Simulation summary

When InSc$_{4}$Y$_{2}$N$_{7}$ (Cm, #8) is calculated with LDA, the a is 14.14 Å, the b is 3.243 Å, the lattice constant c is 7.928 Å, the calculated density is 5.636 g/cm3, the avg. NN distance r$_{NN}$ is 2.234 Å and the ∠(a, c) of the conventional cell is 112.4 degrees. We ran WC on NiCo$_{7}$Fe$_{8}$ (P4/mmm, #123) (biaxially strained by -0.5% in the (001) plane) and found that its magnetic moment per atom is 2.23 μB/atom. We ran HSE06 on SnHfO3 (R-3) (+1.5% biaxial strain in the (0001) plane) and found that its calculated smallest direct gap is 4.158 eV. When Pb2ZrTiO6 (R3m) is calculated with PBE, the atomic volume is 13.9 A^3/atom. When Cu2InAlO4 (P-3m1) is calculated with RPBE, the atomic volume is 12.6 A^3/atom. We ran Stillinger-Weber (force field) on ZnHgCdTe$_{3}$ (P3m1, #156) (biaxially strained by -3.6% in the (0001) plane) and found that its atomic volume is 30.5 A^3/atom. When TlY$_{2}$As$_{3}$ (P-6m2, #187) is calculated with PBEsol, the formation energy from the elements is -0.78 eV/atom. When InAl3C3 (P-6m2) is calculated with PET-MAD-S 1.6 (machine-learned potential), the formation energy from the elements is 0.20 eV/atom. We ran PBEsol on an atomically thin sheet of NbSSe (+1.5% in-plane uniaxial strain perpendicular to the shortest lattice vector) and found that its avg. NN distance r$_{NN}$ is 2.500 Å, its out-of-plane distance between the outermost atoms is 3.211 Å, its shortest S–neighbor distance in the first coordination shell is 2.452 Å, its longest S–neighbour distance in the first coordination sphere is 2.462 Å and its in-plane strain perpendicular to the loading direction is -0.482 %. We ran PBEsol on LaPd2Sb2 (P4/nmm) (-0.5% biaxial strain in the (100) plane) and found that its DOS near E$_{F}$ (about ±0.2 eV) is 0.357 states/eV per atom, its strain energy is 0.309 meV atom⁻¹ and its average in-plane stress (tensile positive) is -0.579 GPa. When ZrSiO4 (P2/c) is calculated with PBE+D2, the calculated smallest direct gap is 3.830 eV. When an atomically thin sheet of TiSnS$_{2}$Se$_{2}$ (with the lattice vectors of SnGeS$_{2}$Se$_{2}$) is calculated with r2SCAN (remark: doubtful), the E$_{vac}$ − E$_{F}$ is 6.14 eV.